Computed values

crystal & theory & largest on-site spin moment [μ_B] & experimental value \\
\hline
NiAs-type chromium monotelluride & DFT-HSE06 & 3.866 & ordered moment = 2.45 μB (NiAs type, for Cr) \\